First-principles data

* Al₆GaBN₈ (P3m1): PBEsol CBM effective mass 0.33 m₀
* SrMgO4 (C2), +0.5% biaxial strain in the (100) plane: AM05 CBM effective mass 1.44 m₀
* MgCd2Se3 (P3m1): PBEsol CBM effective mass 0.09 m₀
* CoPbF₄ (C2/m): PBEsol (remark: doubtful: two programs disagree under PBEsol) CBM effective mass 4.13 m₀
* Ta₂BaS₆ (C2/m), under biaxial strain of +2% in the (100) plane: PBEsol CBM effective mass 0.80 m₀
* ordered Ga₀.₅Al₀.₅Te (P-6m2): LDA (remark: doubtful: the gap is so narrow that the bands may be inverted) CBM effective mass 0.43 m₀
* NaBrF (I4/mmm): SCAN CBM effective mass 0.80 m₀
* PdS₂Br₆ (P-1), fixed PdSe₂Br₆ cell: LDA CBM effective mass 1.58 m₀
* K₂GeClBr₅ (I4mm): r2SCAN CBM effective mass 0.35 m₀
* nickelous carbonate (NiCO₃) (R-3c): LDA+U (remark: not the ground state) CBM effective mass 2.50 m₀
* vacancy-ordered double perovskite caesium hexachloroplatinate, -0.8% uniaxial strain parallel to [110]: HSE06 (remark: doubtful) CBM effective mass 0.79 m₀
* krypton (Kr) (Fm-3m), under 1.5 GPa: TASK CBM effective mass 0.45 m₀ [experimental value: Kr (solid, Fm-3m) at ambient pressure: electron mass 0.5 m_e (from Wannier series of methyl iodide impurity, impurity absorption spectra)]
* RuN3O3Br (P63mc), on the lattice of FeN3O3Br: r2SCAN+D3(BJ) CBM effective mass 7.50 m₀
* Cs₃SO₄H (P-43m), fixed Cs₃SO₄F cell: r2SCAN+rVV10 CBM effective mass 0.52 m₀
* C₉H₃BCl₄F₂N₂ (P-1), under 3 GPa: HISS CBM effective mass 1.95 m₀
* ZrPb₂O₂Se₂ (I4/mmm), +1% uniaxial strain parallel to [110]: PBEsol CBM effective mass 0.26 m₀
* elemental selenium (Se) (C2/c): rev-vdW-DF2 CBM effective mass 0.63 m₀
* ZnMg₂CdS₄ (P3m1): optPBE-vdW CBM effective mass 0.22 m₀
* ordered WS₁.₅Se₀.₅ (Cm), under biaxial strain of +2.4% in the (100) plane: rev-vdW-DF2 (remark: doubtful) CBM effective mass 0.46 m₀
* IBr₃ (P-1), under 4 GPa: HSE06+D3 (remark: doubtful) CBM effective mass 0.26 m₀
* ZnCa₄Te₅ (R-3m): r2SCAN CBM effective mass 0.49 m₀
* Hg₂Pb₃S₅ (I4/mmm): r2SCAN (remark: doubtful: the gap is so narrow that the bands may be inverted) CBM effective mass 0.21 m₀
* SnCa₂Se₄ (Cmmm): PBEsol (remark: doubtful) CBM effective mass 0.15 m₀
* TiHfSr₂O₆ (P4mm): PBEsol (remark: doubtful) CBM effective mass 0.65 m₀